DFT results

A (111) slab of cubic MgIn3 (space group #221) (10.7 Å thick layer) was studied in PBE, where its surface energy σ equals 0.32 J m-2.
The (11-20) surface of ZnInAlO4 (space group R3m) (4.9 Å film) was studied in SevenNet-l3i5 (machine-learned potential), where its surface energy σ equals 1.13 J m-2.
Within PBE, a (111) slab of Au (9.3 Å thick layer) (remark: doubtful: it includes the strain energy of another functional's geometry) is found to have a surface energy σ of 0.56 J m-2. In experiments on Au (fcc, Fm-3m), the mean surface energy is 1.4 J/m².
Within PBEsol, a (010) slab of orthorhombic FeNiB2 (space group #31) (15.6 Å thick layer) (remark: doubtful: it includes the strain energy of another functional's geometry) is found to have a surface energy σ of 2.81 J m-2.